Simulation summary

formula & space group & method & result \\
\hline
Co4Sn5 & C2/m & DFT-r2SCAN & ΔHf 0.08 eV/atom \\
SiB20P20 & P1, triclinic & DFT-r2SCAN & bulk modulus 166 GPa \\
CaRuSb2Te6 & Pmc21, orthorhombic & r2SCAN+rVV10 & mean atomic volume 29.9 Å^3/atom \\
Sr2MoOS3 & Pnma, orthorhombic & DFT-r2SCAN & magnetic moment per atom 0.00 μB per atom \\